Within HSE06, Ge replacing Si near the interface of an amorphous SiO$_2$ layer on amorphous InGaZnO$_4$ (within a-SiO$_2$, 2.4 Å beyond interface 2, first shell of 4 O) (remark: one site in one model) is found to have an integrated spin density in charge state 0 of 0.00 Bohr magnetons, a shortest bond distance from the Ge atom, to a neighbouring O, charge state 0 of 1.710 Å and a q$_{IAO}$(Ge), charge state 0 of 1.70 e.
Within HSE06, Zn replacing Hf near the interface of an amorphous HfO$_2$ layer on amorphous InGa$_3$Zn$_2$O$_8$ (within a-HfO$_2$, 2.5 Å beyond interface 2, first shell of 6 O) (remark: one site in one model) is found to have an integrated spin density in charge state +1 of 1 Bohr magnetons, a shortest bond distance from the Zn atom, to a neighbouring O, charge state +1 of 1.946 Å, a q$_{IAO}$(Zn), charge state +1 of 1.53 e and a Hirshfeld spin moment of the O atom carrying the most spin, charge state +1 of 0.51 Bohr magnetons.
Within HSE06, interstitial H near the Ge(111)/GeO$_2$ interface (within amorphous GeO$_2$, 2.2 Å off interface 1, attached to 1 O in charge state q = +1, to 1 O in charge state q = -1) (remark: one site in one model) is found to have an integrated spin density in charge state +1 of 0.00 Bohr magnetons, a shortest bond distance from the H atom, to a neighbouring O, charge state +1 of 1.022 Å and a q$_{IAO}$(H), charge state +1 of 0.39 e.
V_O near the orthorhombic HfO$_2$(100)/amorphous SiO$_2$ interface (depth 4.5 Å in o-HfO$_2$ (from interface 1), 3-fold Hf-coordinated site) was studied in HSE06 (remark: one site in one model), where its integrated spin density in charge state +2 equals 0.00 Bohr magnetons and its minimum Hf–Hf distance across the vacancy (q = +2) equals 3.84 Å.
Within HSE06, interstitial C near the interface of SiO2 on 4H-SiC(1-100) (0.6 Å into the amorphous SiO2 from interface 2, bonded to 1 O + 1 Si at charge +2, bonded to 3 Si at charge -2) (remark: one site in one model) is found to have an integrated spin density in charge state +2 of 0.00 Bohr magnetons, a shortest bond distance from the C atom, to a neighbouring O, charge state +2 of 1.112 Å and a q$_{IAO}$(C), charge state +2 of 0.34 e.
V_Ga near the interface of pseudomorphic Al$_{0.5}$Ga$_{0.5}$N on GaN(0001) (1.6 Å into GaN from interface 2, N-polarity (000-1) face of GaN touching Al$_{0.5}$Ga$_{0.5}$N, 4 bonds to N) was studied in HSE06 (remark: one site in one model), where its integrated spin density in charge state -1 equals 2 Bohr magnetons, its minimum N–N distance across the vacancy (q = -1) equals 3.46 Å and its Hirshfeld spin moment of the N atom carrying the most spin, charge state -1 equals 0.74 Bohr magnetons.
Within HSE06, a P vacancy decorated with F near the Al$_2$O$_3$ on In-terminated InP(001) interface (2.0 Å into the InP from interface 1, its upper cation-terminated (001) face against Al$_2$O$_3$) (remark: one site in one model; its depth differs with its charge) is found to have an integrated spin density in charge state 0 of 0.00 Bohr magnetons, a shortest bond distance from the F atom, to a neighbouring In, charge state 0 of 2.212 Å and a q$_{IAO}$(F), charge state 0 of -0.56 e.
a near-interface V_Ga at Al$_2$O$_3$/Ga-terminated GaAs(001) (3.2 Å into the GaAs from interface 1, the upper cation-terminated (001) face of GaAs against Al$_2$O$_3$, site bonded to 4 As) was studied in HSE06 (remark: one site in one model), where its integrated spin density in charge state 0 equals 1 Bohr magnetons, its minimum As–As distance across the vacancy (q = 0) equals 2.53 Å and its Hirshfeld spin moment of the As atom carrying the most spin, charge state 0 equals 0.26 Bohr magnetons.
Within HSE06, V_O near the interfaces of an Al$_2$O$_3$/SiO$_2$ bilayer on Si(001) (interface 4 between the lower (001) face of Si and amorphous SiO$_2$, 1.4 Å into the SiO$_2$, 2 Si nearest neighbours) (remark: one site in one model) is found to have an integrated spin density in charge state -1 of 1 Bohr magnetons, a minimum Si–Si distance across the vacancy (q = -1) of 2.94 Å and a Hirshfeld spin moment of the Si atom carrying the most spin, charge state -1 of 0.32 Bohr magnetons.
N on Si's site with added H near the interface of pseudomorphic Si0.75Ge0.25 on Si(001) (7.2 Å into the Si from interface 1) was studied in HSE06 (remark: one site in one model), where its integrated spin density in charge state 0 equals 0.00 Bohr magnetons.
interstitial H near the interface of SiO2 on the polar faces of Al0.25Ga0.75N (2.6 Å into the Al0.25Ga0.75N from interface 2, the N face, (000-1), of Al0.25Ga0.75N against SiO2, bonded to 1 N at charge +1, bonded to 3 Al at charge -1) was studied in HSE06 (remark: one site in one model), where its integrated spin density in charge state +1 equals 0.00 Bohr magnetons, its shortest bond distance from the H atom, to a neighbouring N, charge state +1 equals 1.013 Å and its q$_{IAO}$(H), charge state +1 equals 0.25 e.
Ga on Mo's site in free-standing monolayer 2H-MoTe2 was studied in HSE06 (remark: the spin is unsure; may be a broken-symmetry spin state; such sites, shapes and spins missed their lab check), where its net spin magnetic moment (q = -1) equals 2 Bohr magnetons.
Within HSE06, a Si dangling bond (backed by two Si and one O) with As in place of the Si near the interface of HfO2/SiO2 on Si(001) (0.5 Å deep in Si, interface 4, bottom Si(001)/SiO$_2$ interface) (remark: one site in one model) is found to have an integrated spin density in charge state 0 of 0.00 Bohr magnetons, a shortest bond distance from the As atom, to a neighbouring O, charge state 0 of 1.791 Å and a q$_{IAO}$(As), charge state 0 of 0.39 e.
Within HSE06, Ge replacing In near the interface of an amorphous HfO$_2$ layer on amorphous In$_3$GaZn$_2$O$_8$ (within a-In$_3$GaZn$_2$O$_8$, 0.7 Å beyond interface 2, first shell of 6 O) (remark: one site in one model) is found to have an integrated spin density in charge state -1 of 0.00 Bohr magnetons, a shortest bond distance from the Ge atom, to a neighbouring O, charge state -1 of 1.912 Å and a q$_{IAO}$(Ge), charge state -1 of 0.85 e.
W on Ga's site with added H near the interface of amorphous Al2O3 on β-Ga2O3(-201) (2.3 Å into the β-Ga2O3 from interface 1) was studied in HSE06 (remark: one site in one model; the passivant doesn't stay bonded at the defect; its depth differs with its charge), where its integrated spin density in charge state +2 equals 2 Bohr magnetons and its Hirshfeld spin moment of the W atom carrying the most spin, charge state +2 equals 1.55 Bohr magnetons.
Within HSE06, near-interfacial V_O in an amorphous La$_2$O$_3$/HfO$_2$ bilayer, both layers amorphous (within a-La$_2$O$_3$, 5.7 Å beyond interface 1, first shell of 4 La) (remark: one site in one model) is found to have an integrated spin density in charge state -2 of 0.00 Bohr magnetons, a minimum La–La distance across the vacancy (q = -2) of 3.56 Å and a Hirshfeld spin moment of the La atom carrying the most spin, charge state -2 of -0.10 Bohr magnetons.
Within HSE06, a Si dangling bond (backed by two Si and one Ge) with B in place of the Si near the interface of SiO2 on Si0.5Ge0.5(001) strained to Si (depth in Si$_{0.5}$Ge$_{0.5}$ = 0.8 Å, relative to interface 2) (remark: one site in one model) is found to have an integrated spin density in charge state 0 of 0.00 Bohr magnetons, a shortest bond distance from the B atom, to a neighbouring Si, charge state 0 of 2.040 Å and a q$_{IAO}$(B), charge state 0 of -0.38 e.
a near-interface V_Ga at the Al$_2$O$_3$/In$_{0.5}$Ga$_{0.5}$As(001) interface, As-terminated (IF 1, upper As-terminated (001) In$_{0.5}$Ga$_{0.5}$As face against Al$_2$O$_3$, depth 2.4 Å in In$_{0.5}$Ga$_{0.5}$As, NN: 4 As) was studied in HSE06 (remark: one site in one model; the defect moves or rebonds away from this site), where its integrated spin density in charge state +1 equals 0.00 Bohr magnetons and its minimum As–As distance across the vacancy (q = +1) equals 2.42 Å.
Within HSE06, an As vacancy near the interface of HfO2 on Ga-terminated GaAs(001) (1.8 Å into the GaAs from interface 1, the upper cation-terminated (001) face of GaAs against HfO2, at a site bonded to 4 Ga) (remark: one site in one model) is found to have an integrated spin density in charge state -2 of 1 Bohr magnetons, a minimum Ga–Ga distance across the vacancy (q = -2) of 2.58 Å and a Hirshfeld spin moment of the Ga atom carrying the most spin, charge state -2 of 0.24 Bohr magnetons.